Computed values

[HSE06 ΔSCF on r²SCAN geometries] amorphous InZnO_x (In/Zn = 2/1), O atom (neighbours Zn at 1.98 Å (which has 4 O), In at 2.09 Å (4 O), In at 2.18 Å (6 O), In at 2.23 Å (6 O); 3.18 Å from the defect) at an O vacancy holding one H (charge +1; as H on metal; the missing O was bonded to 3 In and 1 Zn; nearest metals In at 2.1 Å, Zn at 2.4 Å, In at 2.6 Å, In at 2.7 Å and In at 3.0 Å) (remark: not checked against measurements; a learned potential made the glass; includes a lasting rearrangement of the glass; without the cell's charged background, about 0.2 eV higher per unit of positive charge): oxygen 1s core-level binding energy minus its mean value in the film without defects = 0.53 eV
[r²SCAN ΔSCF on r²SCAN+rVV10 geometries] germanium (100) surface (2×1) whose dimers each carry one hydrogen atom and one OH group, with all the groups on the same side of the row, O atom (bonded to Mo; accepting an H bond from O; one of 2 alike) of intact adsorbed MoO2Cl2, coverage 0.78 per nm² (remark: not checked against measurements; less sure, as electrons probably drifted into a level that the hole pulls down): O 1s binding energy shift relative to O bonded to Mo in gas-phase MoO2Cl2 = -2.56 eV, core-hole screening part of the O 1s CLS relative to O bonded to Mo in an isolated MoO2Cl2 molecule = -1.92 eV
[HSE06 ΔSCF on r²SCAN geometries] amorphous-phase In2O3, O atom (neighbours In at 2.10 Å (which has 4 O), In at 2.17 Å (5 O), In at 2.24 Å (6 O), In at 2.41 Å (5 O); 2.57 Å from the defect) at an O vacancy (charge +2; the missing O was bonded to 3 In; nearest metals In at 2.2 Å, In at 2.4 Å, In at 2.6 Å, In at 3.0 Å and In at 3.4 Å) (remark: not checked against measurements; a learned potential made the glass; without the cell's charged background, about 0.2 eV higher per unit of positive charge): oxygen 1s core-level binding energy minus its mean value in the film without defects = 1.27 eV
[HSE06 ΔSCF on r²SCAN+rVV10 geometries] α-cristobalite SiO2(101) with 4.9 Q³ silanols/nm², O atom (in C5H7CuO2; bonded to C and Cu; one of 2 alike) of the adsorbed product of the step O-H* + Cu(acac)2 → O-Cu(acac)* + Hacac, coverage 0.61 per nm² (remark: not checked against measurements; the product may have lower forms): XPS chemical shift of O 1s vs. O bonded to 2 H in H2O(g) = -1.97 eV
[LAK ΔSCF on r²SCAN geometries] amorphous In-Ga-Zn oxide (In:Ga:Zn = 3:2:1), O atom (of a hydroxyl; neighbours Ga at 2.02 Å (which has 5 O), In at 2.16 Å (5 O), In at 2.27 Å (6 O); H at 0.996 Å; 1.0 Å from the defect) at an O vacancy holding two H (charge +2; as one H on metal and a hydroxyl; the missing O was bonded to 2 In, 1 Ga and 1 Zn; nearest metals Zn at 1.8 Å, Ga at 1.9 Å, In at 2.8 Å, In at 2.8 Å and In at 3.2 Å) (remark: a learned potential made the glass; without the cell's charged background, about 0.2 eV higher per unit of positive charge): oxygen 1s core-level binding energy minus its mean value in the film without defects = 1.93 eV
[r²SCAN ΔSCF] amorphous Ga-Zn oxide (Ga:Zn = 5:1), O atom (neighbours Ga at 1.85 Å (which has 4 O), Ga at 1.90 Å (4 O), Ga at 1.91 Å (5 O); 2.31 Å from the defect) at an O vacancy with one H 2.1 Å away (charge -1; as H on metal; the missing O was bonded to 3 Ga; the metals nearest to the vacant site are Ga at 1.5 Å, Ga at 1.7 Å, Ga at 2.5 Å, Ga at 3.5 Å and Zn at 3.5 Å) (remark: not checked against measurements; a learned potential made the glass; metals trap two of the electrons; without the cell's charged background, about 0.2 eV higher per unit of positive charge): oxygen 1s core-level binding energy minus its mean value in the film without defects = -0.58 eV
[LAK ΔSCF on r²SCAN geometries] amorphous GaZnO_x (Ga/Zn = 2/1), O atom (neighbours Ga at 1.81 Å (which has 4 O), Zn at 1.90 Å (4 O), Zn at 1.90 Å (4 O); 3.13 Å from the defect) at an O vacancy (charge +2; the missing O was bonded to 2 Ga and 2 Zn; nearest metals Ga at 2.1 Å, Zn at 2.2 Å, Ga at 2.4 Å, Ga at 3.5 Å and Zn at 3.5 Å) (remark: not checked against measurements; a learned potential made the glass; includes a lasting rearrangement of the glass; without the cell's charged background, about 0.2 eV higher per unit of positive charge): oxygen 1s core-level binding energy minus its mean value in the film without defects = -0.53 eV
[HSE06 ΔSCF] a-Al2O3/a-InGa3Zn2O8 stack, O atom (bonded to 1 H at 0.99 Å, 1 Al at 1.79 Å and 1 Ga at 2.04 Å; bonded to the added H; 0.8 Å into the amorphous InGa3Zn2O8 from the interface) at interstitial H (charge +1; 1.6 Å into the amorphous InGa3Zn2O8 from the interface) in a stack (remark: atoms' shifts narrowly missed their lab check; one small model of the interface): O 1s core-level shift relative to the same atom in the defect-free structure = 1.95 eV
[PBEsol ΔSCF on HSE06 geometries] Hf0.5Zr0.5O2/SiO2 gate stack on Si(001), O atom (bonded to 1 Hf at 2.01 Å and 2 Zr at 2.18 to 2.20 Å; 2.7 Å from the defect's centre; 1.9 Å into the amorphous Hf0.5Zr0.5O2 from the SiO2/Hf0.5Zr0.5O2 interface nearest the channel's lower face) at an O vacancy (charge 0; 2.8 Å into the amorphous Hf0.5Zr0.5O2 from the SiO2/Hf0.5Zr0.5O2 interface nearest the channel's lower face) in a stack (remark: atoms' shifts narrowly missed their lab check; one small model of the interface; a final state kept from drawing electrons into an empty level; without the defect, a final state kept from drawing electrons into an empty level): O 1s core-level shift relative to the same atom in the defect-free structure = -0.02 eV, initial-state O 1s binding energy shift relative to the same atom in the defect-free structure = 0.09 eV, final-state component of the O 1s CLS vs. the same atom in the defect-free cell = -0.11 eV
[PBEsol ΔSCF on r²SCAN geometries] monoclinic HfO2, Ba-F pair (Ba_Hf–F_i), charge -3, on the O site with 3 Hf at 2.04 to 2.14 Å, atom: O with 3 Hf at 1.97 to 2.81 Å, 2 O at 2.36 to 2.54 Å, 1 F at 2.47 Å and 1 Ba at 2.51 Å, part of the defect (remark: such values missed their lab check): O 1s XPS chemical shift vs. the mean of all oxygen sites in the defect-free crystal = -1.71 eV
[r²SCAN ΔSCF] amorphous HfO2 between Ti3AlC(001) electrodes, added O atom (bonded to 6 Ti at 2.06 to 2.15 Å; 2.0 Å into the electrode from the electrode's outer plane) at O on C's site (2.0 Å into the electrode from the electrode's outer plane) in a stack (remark: atoms' shifts narrowly missed their lab check; one small model of the interface; the stack's own moments are left out; the shift's zero is unsure by a few tenths of an eV; includes this model's interface dipole): O 1s core-level shift relative to the mean binding energy 3 to 5.5 Å from the metal in defect-free amorphous HfO2 = 0.81 eV
[PBEsol ΔSCF on HSE06 geometries] amorphous Al2O3 on amorphous InGaZn4O7, O atom (bonded to 1 H at 0.97 Å, 2 Al at 1.90 to 1.92 Å and 1 Zn at 2.22 Å; bonded to the added H; 0.4 Å into the amorphous Al2O3 from the interface) at N on O's site with added H (charge +5; spin moment 1 μB; 1.1 Å into the amorphous InGaZn4O7 from the interface) in a stack (remark: atoms' shifts narrowly missed their lab check; one small model of the interface; the mean of any spin-split line; includes a wider rearrangement of the stack; atoms move off their sites): O 1s core-level shift relative to the same atom in the defect-free structure = 2.48 eV